rhombohedral In5PAsSb3 (R3m, No. 160), (11-20) face, 6.7 Å film; PBEsol+D3(BJ) (remark: doubtful: it includes the strain energy of another functional's geometry); surface energy 0.72 J m-2
CdZrO3 (R3c); MACE-MPA-0 (machine-learned potential); volume per atom 13.5 Å^3/atom
Cu2Sb, (001)-oriented film, about 12 Å thick, with Pb for the outermost Sb; rev-vdW-DF2; vacuum work function 4.02 eV
hexagonal TiSiC2 (P63mc, No. 186), (11-20) face, 4.9 Å film; PBE; mean NN distance 1.881 Å; separation of the film's two opposite outermost atomic planes 3.404 Å; minimum atomic pair distance r_min 1.803 Å
ZrHfO4 (Pmmn); PBE; calculated minimum direct band gap 4.253 eV
trigonal ZrSn3Se8 (P-3m1, No. 164), 2D slab, 2 layers; HSE06; calculated band gap 0.87 eV
trigonal NbWMo (P3m1, No. 156), (11-20) face, 4.5 Å film; SevenNet-l3i5 (machine-learned potential); surface energy 2.53 J m-2
ScCuTe2 (P3m1), (11-20) surface, 8.5 Å film; RPBE (remark: doubtful: it includes the strain energy of another functional's geometry); surface energy 0.26 J m-2
Zn2SnGeO6 (R3), neutral Ge-on-Zn antisite (site 1 of 2), 40-atom cell; PBE; average nearest-neighbor outward relaxation at the defect site 0.150 Å; largest displacement magnitude among host-lattice atoms 0.152 Å
tetragonal MgZn4O5 (I4/mmm, No. 139), (110) face, 6.4 Å film; rigid-ion Morse (force field); surface energy 1.03 J m-2
rhombohedral BeGeAs2 (R3m, No. 160), P(As) defect (next to 1 Be and 3 Ge), 1 in 14; LDA; density of electronic states g(E) within roughly 0.4 eV on either side of the Fermi level 0.077 states/eV per atom
orthorhombic HfSiO4 (Cmmm, No. 65), (010) face, 9.8 Å film; r2SCANh; calculated minimum direct band gap 2.504 eV